Calculated properties

## cubic Nb3Sb [Pm-3n]
r²SCAN results
r2SCAN resistivity of a square wire of width 8 nm at 300 K: 104.3 uOhm cm

## ScSbTe [P4/nmm]
r²SCAN results
r2SCAN resistivity of a square wire of width 8 nm at 300 K: 48.9 uOhm cm

## C11b TaNi2
r²SCAN results
r2SCAN resistivity of a square wire of width 8 nm at 300 K: 29.3 uOhm cm

## orthorhombic Zr2Al3 [Fdd2]
r²SCAN results
r2SCAN resistivity of a square wire of width 8 nm at 300 K: 38.0 uOhm cm

## tetragonal GaHf2SbTe2 [P-4m2]
r²SCAN results
r2SCAN resistivity of a square wire of width 8 nm at 300 K: 111.2 uOhm cm

## tetragonal YCdSi [I4/mmm]
r²SCAN results
r2SCAN resistivity of a square wire of width 8 nm at 300 K: 34.9 uOhm cm

## tetragonal AcNiSi3 [I4mm]
r²SCAN results
r2SCAN resistivity of a square wire of width 8 nm at 300 K: 22.3 uOhm cm

## NaRe2O6 [Fm-3m]
r²SCAN results
r2SCAN resistivity of a square wire of width 8 nm at 300 K: 10.7 uOhm cm

## cubic LaRh3C [Pm-3m]
r²SCAN results
r2SCAN resistivity of a square wire of width 8 nm at 300 K: 107.7 uOhm cm

## B2 IrAl [Pm-3m]
r²SCAN results
r2SCAN resistivity of a square wire of width 8 nm at 300 K: 40.0 uOhm cm
electronic thermal conductivity at 300 K: 223 W/m-K

## hexagonal Th3Be2Si3H [P-62m]
r²SCAN results
r2SCAN resistivity of a square wire of width 8 nm at 300 K: 88.4 uOhm cm

## tetragonal CsIr2As2 [I4/mmm]
r²SCAN results
r2SCAN resistivity of a square wire of width 8 nm at 300 K: 43.0 uOhm cm